At the DFT-r2SCAN level, CuNi₅S₈ (No. 216) shows a shear modulus G of 42.3 GPa, a Young's modulus E of 112 GPa, a lateral contraction ratio ν of 0.32, a D_calc of 4.77 g/cm3, a bulk modulus (K) of 105 GPa and a universal anisotropy index (5G_V/G_R + K_V/K_R − 6) of 0.18.
According to DFT-r2SCAN, CrCo2ZnN (P4/mmm) has a volume-normalized absorption cross section of a small nanosphere in water (400–700 nm) of 16 μm²/μm³ and a volume-normalized absorption cross section of a small nanosphere in water (700–1350 nm) of 4.5 μm²/μm³.